Computed values

crystal & space group & theory & result & measured \\
\hline
Ti2SiGeO8 & I-4m2 & ωB97X & calculated smallest direct gap 9.582 eV; median energy of the optical transitions 13.75 eV & - \\
yttrium niobate & P-4m2 & r2SCAN & calculated smallest direct gap 2.501 eV & YNbO4 (C2/c): optical gap 4.4 eV (luminescence excitation spectrum) \\